Computed values

Task: estimate the DFT (r2SCAN) result for Ho5Al4 (space group P6_3/mcm, hexagonal).
Answer: cell volume per atom 24.5 Å³/atom

Q: What does hybrid DFT (HSE06) give for CaVO(AsO4) (space group P2_1, monoclinic) (remark: without scattering by spins)?
A: The lattice thermal conductivity along the a axis at 300 K from the Boltzmann transport equation with HSE06 is 1.79 W/m·K, the HSE06 phonon thermal conductivity in the b direction at 300 K from Boltzmann transport theory is 1.25 W/m·K, the κL,c (300 K, BTE, HSE06) is 1.77 W/m·K, the isotopically pure mean κL at 300 K (HSE06, BTE) is 1.62 W/m·K and the κph at 300 K along the most thermally conductive direction, from the BTE at the HSE06 level is 1.79 W/m·K.

Q: What does DFT (r2SCAN) give for the Ba4Pb2Ti4SnNb4O24(102) surface (space group P-42m, tetragonal) (remark: perhaps lowered by a distortion)?
A: The surface energy γ is 1.07 J m⁻².

Q: What does r²SCAN+DMFT at 600 K, paramagnetic give for Sr3LaAgMn2O9 (space group P321, trigonal) (double counting: following, kelvin: 600)?
A: The band gap of the paramagnetic state from DMFT is 2.2 eV, the largest screened local moment along one axis from paramagnetic DMFT is 2.91 Bohr magnetons and the maximum instantaneous local moment along a single axis (DMFT) is 3.11 Bohr magnetons.

Q: What does r²SCAN+rVV10 give for WMoSe2S2 (space group Pmc2_1, orthorhombic) (temperature: 300)?
A: The c-axis lattice thermal conductivity at 300 K from the Boltzmann transport equation with r2SCAN is 3.32 W/m·K.

Task: estimate the derived from AMSET without the carriers' screening of phonons (r²SCAN's bands fitted to HSE06's, with spin-orbit coupling), and from the phonons' Boltzmann equation (r²SCAN+rVV10) result for RaCu2SnTe4 (space group P3_121, trigonal) (temperature: 600, bands: hse06, carriers: electrons, doping: 19).
Answer: ZT_max (n-type, T = 600 K, κph scaled from 300 K) 1.02

Task: estimate the r²SCAN+U result for Ac2Cu2O5 (space group Pbam, orthorhombic).
Answer: calculated minimum direct band gap 1.51 eV

Task: estimate the DFT (r2SCAN) result for RaSn (space group Cmcm).
Answer: cell volume per atom 43.0 Å³/atom

Q: What does DFT (r2SCAN) give for the Sc3TcC4(101) surface (space group Immm, orthorhombic)?
A: The surface energy γ is 2.22 J m⁻².

Task: estimate the Ziman's formula (on r²SCAN's electron-phonon coupling, with PBEsol's spin-orbit correction) result for Pd4Au4Sb (space group I4/mmm, tetragonal) (spin-orbit: if heavy).
Answer: temperature coefficient of the phonon-limited resistivity at 300 K (r2SCAN, with any spin-orbit correction) 0.343 % per K

Q: What does PBEsol, with independent particles give for Re2AgB3 (space group P-3m1) (gap: HSE06)?
A: The layer thickness d (OD = 3, λ = 193 nm) is 48 nm, the film refractive index at 193 nm is 1.95 and the k (film, λ = 193 nm) is 2.19.

Q: What does DFT (r2SCAN) give for Ag2Pd3O9 (space group Cmmm, orthorhombic) (remark: the magnetic order is undecided)?
A: The largest atom-resolved magnetic moment is 0.40 Bohr magnetons, the saturation magnetization is 0.05 T, the magnitude of the spin polarisation P at the Fermi energy is 14 % and the ferromagnetic stabilization energy relative to the lowest competing magnetic order is 1 meV per magnetic atom.

Q: What does r²SCAN+rVV10 give for La2TeBr2 (space group R-3m, rhombohedral)?
A: The bulk modulus K is 25 GPa.

Q: What does r²SCAN+D4 give for C49 HfSi2 (space group Cmcm)?
A: The ΔHf is -0.58 eV/atom.

Q: What does r²SCAN, with independent particles give for Ta8WRe3Au12 (space group P4mm)?
A: The k (film, λ = 365 nm) is 2.57 and the film refractive index at 365 nm is 2.56.

Q: What does r²SCAN's bands fitted to HSE06's (with spin-orbit coupling) give for Cu3AuO2 (space group R-3m, rhombohedral) (temperature: 900, bands: hse06, carriers: electrons, doping: 19)?
A: The Eg of the adopted band structure in HSE06 with spin-orbit interaction is 1.71 eV.

Q: What does DFT (r2SCAN) give for the (110) surface of Ti3Ge (space group Cmcm)?
A: The electron work function is 3.77 eV.

Q: What does strained cells' stresses (r²SCAN) give for Ru2HfSi (space group Fm-3m, cubic) (temperature: 600, bands: hse06, carriers: holes, doping: 19)?
A: The longitudinal elastic modulus (AMSET input) is 409 GPa.

Task: estimate the DFT (r2SCAN) result for the Y5Th3B20(100) surface (space group P1, triclinic).
Answer: surface energy γ 1.98 J m⁻²

Q: What does DFT (r2SCAN) give for LaPaO4 (space group I4_1/amd, tetragonal)?
A: The ΔHf is -3.95 eV/atom.

Q: What does DFT (r2SCAN) give for the Zn2Sb3As(104) surface (space group P4_1, tetragonal) (remark: may be polar)?
A: The surface energy γ is 0.49 J m⁻².

Task: estimate the r²SCAN, with independent particles result for cubic SrTcO3 (gap: own, wavelength: 365, period: 100, width: 30, height: 150).
Answer: film refractive index at 365 nm 1.98 and k (film, λ = 365 nm) 0.36

Q: What does r²SCAN+rVV10 give for the LiMg6AlO8(211) surface (space group Fm-3m, cubic)?
A: The surface energy γ is 2.94 J m⁻².

Task: estimate the r²SCAN+U result for LuVWO6 (space group Pna2_1, orthorhombic) (temperature: 300) (remark: without scattering by spins).
Answer: maximum directional κL at 300 K from the r2SCAN+U phonon Boltzmann transport equation 7.65 W/m·K, directionally averaged isotopically pure lattice thermal conductivity κ_lat at 300 K from the Boltzmann transport equation with r²SCAN+U 6.57 W/m·K, κph,a (300 K, r2SCAN+U BTE) 5.26 W/m·K, b-axis κL at 300 K from the phonon BTE with r2SCAN+U 6.63 W/m·K and c-axis lattice thermal conductivity at 300 K from the Boltzmann transport equation with r2SCAN+U 7.65 W/m·K

Q: What does DFT (r2SCAN) give for Sc2PdAu3 (space group P4mm, tetragonal)?
A: The modulus of rigidity is 50 GPa and the tensile modulus is 132 GPa.

Task: estimate the hybrid DFT (HSE06) result for ZnBeS2 (space group P-4m2).
Answer: calculated minimum direct band gap 4.21 eV, density 3.39 g/cm3 and decomposition energy (negative if stable) 40 meV atom⁻¹

Task: estimate the DFT (r2SCAN) result for BaLa2ZnTeS4 (space group I4/mcm, tetragonal).
Answer: density 5.15 g/cm3 and crystal binding energy relative to isolated atoms 4.81 eV/atom

Task: estimate the DFT (r2SCAN) result for Tl2GeS4 (space group C2/m, monoclinic).
Answer: clamped-ion permittivity ε∞ computed with the r2SCAN functional 6.37

Task: estimate the r²SCAN+rVV10 result for the InSb3O6(100) surface (space group P2_1/c, monoclinic).
Answer: valence band maximum below the vacuum level 6.29 eV

Task: estimate the r²SCAN+rVV10 result for the SnTe3O8(100) surface (space group Ia-3, cubic).
Answer: surface energy γ 0.82 J m⁻²

Task: estimate the hybrid DFT (HSE06) result for BeCP2 (space group I-42d).
Answer: calculated band gap 2.03 eV

Task: estimate the r²SCAN, of the electrons alone, at long wavelengths result for CsBa2SiO4F (space group I4/mcm, tetragonal).
Answer: n_max − n_min 0.020 and refractive index (RI) 1.775